DFT results

Cd₃MgS₂Se₂ [Cmmm, orthorhombic] was studied in SCAN (remark: doubtful: it includes the strain energy of another functional's geometry), where its formation energy equals -0.83 eV per atom. Within HSE, BaCaRuAlO₆ [F4̄3m, cubic] (remark: not the ground state) is found to have a formation energy of -2.33 eV per atom.